Calculated properties

compound & symmetry & system & functional & remark & result \\
\hline
Ru$_{3}$Te$_{8}$ & R-3 & phosphorus substituting for tellurium (3-fold site), substituted fraction x = 1/24 & HSE06 & - & computed widest band gap in the vicinity of the Fermi level 0.227 eV; computed energy gap between occupied and unoccupied states 0.000 eV \\
LaSrAsS & R3m & - & N12-SX & - & average electron effective mass 0.33 m0 \\
CuCa$_{2}$N$_{2}$ & I4/mmm & neutral calcium self-interstitial, 25-atom supercell, elemental reference states & HSE06 & doubtful: it includes the strain energy of another functional's geometry & formation enthalpy 0.83 eV \\
HfCl$_{2}$Br$_{2}$ & P2/c & - & r²SCAN+D3(BJ) & - & c 6.167 Å; crystallographic density D$_{x}$ 4.545 g/cc; mean nearest-neighbour distance 2.459 Å; ∠(a, c) of the conventional cell 103.7 degrees; average distance from Hf to its 6 nearest neighbors 2.519 Å \\
RhNbTaTi (110) surface & F-43m & thickness t = 4.5 Å & r2SCAN & - & workfunction 4.31 eV \\
Ca$_{2}$CdSbBi (100) surface & Cmc2$_{1}$ & thickness t = 9.3 Å & N12 & - & electron affinity χ 3.24 eV \\
HgZn7S7Te & Pm & - & HSE06 & - & computed widest band gap in the vicinity of the Fermi level 1.469 eV; computed energy gap between occupied and unoccupied states 1.469 eV \\
Zn$_{2}$Au$_{5}$ (001) surface & C2/c & thickness t = 11.0 Å & PBEsol & - & γ$_{surf}$ 1.07 J/m^2 \\
RhPCl$_{2}$ & P3m1 & sheet, 3L & vdW-DF2 & doubtful & electron affinity χ 7.33 eV \\
ZrMgN$_{2}$ & Pnma & copper substituting for magnesium, substituted fraction x = 1/8 & LDA+U & - & total spin moment m$_{s}$ of the cell 1 Bohr magnetons; maximum local spin moment 0.452 Bohr magnetons \\
ScRhCuSi2 & I-4m2 & (100) surface, 3.8 Å film & HISS & - & workfunction 4.44 eV \\
Ca2HfIr3 & P63/mmc & W substituting for Hf, 16.7% W & r2SCAN & - & N(E) within ~0.4 eV of E$_{F}$ 0.608 states/eV per atom \\